Simulation summary

r2SCAN predicts that K4CdAs2 (R-3m) (pressure: 4 GPa) (remark: doubtful) has a hole mass (harmonic mean over directions) of 2.135 m_e. r2SCAN gives PbGe3O8 (R-3) (remark: doubtful) a hole mass (harmonic mean over directions) of 1.999 m_e. PBEsol gives KRbNa2ZrTe4 (P2) a hole mass (harmonic mean over directions) of 0.861 m_e. AM05 predicts that SrAl2Te2Se2 (Pnc2) has a hole mass (harmonic mean over directions) of 0.669 m_e and an energy of mixing from SrAl2Te4 and SrAl2Se4 in the P4/nbm structure of 18.17 meV/atom.